Calculated properties

BaGd2PdO5 (P4/mbm, #127), Rb at the Ba position, on 1 of 4 sublattice sites / DFT (PBEsol) / net spin magnetization integrated over the cell 55 μ_B / highest spin magnetic moment among all atomic sites 6.831 μ_B
cubic tin telluride, Re at the Sn position, on 1 of 16 sublattice sites / LAK (remark: doubtful) / net spin magnetization integrated over the cell 1.005 μ_B
KCdBiCl6 (P312), neutral Cl vacancy, 27-atom cell / r2SCAN+D3(BJ) / net spin magnetization integrated over the cell 1 μ_B / highest spin magnetic moment among all atomic sites 0.369 μ_B
Tl2PdHgCl6 (C2/m), Pb substituting for Tl, 1 in 6 / DFT (PBEsol) / net spin magnetization integrated over the cell 0.999 μ_B / highest spin magnetic moment among all atomic sites 0.241 μ_B
6H-perovskite Ba3LaRu2O9, neutral native O interstitial, cell size N_atoms = 30 / DFT (r2SCAN) / net spin magnetization integrated over the cell 8 μ_B / highest spin magnetic moment among all atomic sites 1.532 μ_B
alpha-nickel molybdate, Cr at the Ni position (site 2 of 2), on 1 of 4 sublattice sites / PBEsol+SOC / net spin magnetization integrated over the cell 7.992 μ_B / highest spin magnetic moment among all atomic sites 2.574 μ_B / largest absolute orbital contribution to an atom's magnetic moment 0.139 μ_B
Sc5In2AlN8 (C222, #21), neutral Sc vacancy (site 1 of 4), cell size N_atoms = 48 / r2SCAN+rVV10 (remark: doubtful: the moment doesn't fit the electron count, so bands are partly filled on this k-mesh) / net spin magnetization integrated over the cell 1.233 μ_B / highest spin magnetic moment among all atomic sites 0.198 μ_B
KC (I41/acd, #142), P at the C position, on 1 of 16 sublattice sites / r2SCAN+D4 / net spin magnetization integrated over the cell 1 μ_B / highest spin magnetic moment among all atomic sites 0.240 μ_B
Mg6CoSn2 (P-62m, #189), neutral antisite Sn on the Mg sublattice (13-fold site), cell size N_atoms = 27 / vdW-DF-cx (remark: doubtful) / net spin magnetization integrated over the cell 1.549 μ_B
germanium (P-3m1, #164), Cr on a lattice site, on 1 of 36 sublattice sites / DFT (r2SCAN) (remark: doubtful: the moment doesn't fit the electron count, so bands are partly filled on this k-mesh) / net spin magnetization integrated over the cell 2.71 μ_B / highest spin magnetic moment among all atomic sites 3.104 μ_B
In5GaP2Sb4 (Pmm2, #25), Cd at the In position (site 4 of 5), on 1 of 10 sublattice sites / hybrid DFT (HSE06) (remark: doubtful) / net spin magnetization integrated over the cell 0.252 μ_B / highest spin magnetic moment among all atomic sites 0.108 μ_B
TeO3 (R-3c), Ge substituting for Te, 1 in 8 / DFT (PBEsol) / net spin magnetization integrated over the cell 2 μ_B / highest spin magnetic moment among all atomic sites 0.246 μ_B